First-principles data

At the r²SCAN+SOC level, the (100) facet of AlCuLaSi2 (I-4m2) (4.1 Å film) (remark: doubtful) shows a near-Fermi-level density of states (DOS, window half-width ≈ 0.2 eV) of 0.685 states/eV per atom.
According to r²SCAN+SOC, the (001) facet of Nb2Ti (I4/mmm) (9.6 Å film) has a near-Fermi-level density of states (DOS, window half-width ≈ 0.2 eV) of 1.052 states/eV per atom.
According to DFT-PBEsol, the (001) facet of Sn2RhCa (Cmcm) (11.2 Å film) has a near-Fermi-level density of states (DOS, window half-width ≈ 0.2 eV) of 0.509 states/eV per atom.
According to WC, the (110) surface of Cr2FeAl (F-43m) (4.0 Å film) (remark: doubtful) has a near-Fermi-level density of states (DOS, window half-width ≈ 0.2 eV) of 0.871 states/eV per atom, a spin polarization near E_F of -25.49 % and a max. atomic spin moment m_s of 2.404 μB.
At the r²SCAN+D3(BJ) level, WTaS3Se (Pm) shows a near-Fermi-level density of states (DOS, window half-width ≈ 0.2 eV) of 0.350 states/eV per atom.
According to DFT-PBEsol, the (010) facet of MoWTa3 (C2/m) (9.1 Å film) has a near-Fermi-level density of states (DOS, window half-width ≈ 0.2 eV) of 0.821 states/eV per atom.
At the DFT-HSE06 level, a (001) thin film of MoTa4 (about 8 Å thick ({100} on the underlying cubic axes), with V for the outermost Ta) shows a near-Fermi-level density of states (DOS, window half-width ≈ 0.2 eV) of 0.757 states/eV per atom.
According to DFT-HSE06, the (110) facet of Ru5Nb2Ti3 (P4/mmm) (6.5 Å film) (remark: doubtful) has a near-Fermi-level density of states (DOS, window half-width ≈ 0.2 eV) of 0.498 states/eV per atom.
According to DFT-r2SCAN, Sn2BaGe2 (I4/mmm) has a near-Fermi-level density of states (DOS, window half-width ≈ 0.2 eV) of 0.372 states/eV per atom.
According to vdW-DF2, AuTe2Cl (Cm) has a near-Fermi-level density of states (DOS, window half-width ≈ 0.2 eV) of 0.061 states/eV per atom.
According to r²SCAN+rVV10, the (100) facet of TiZrGeSi3 (C2) (8.7 Å film) has a near-Fermi-level density of states (DOS, window half-width ≈ 0.2 eV) of 0.447 states/eV per atom.
At the DFT-r2SCAN level, Ta4C2N (R-3m) shows a near-Fermi-level density of states (DOS, window half-width ≈ 0.2 eV) of 0.292 states/eV per atom.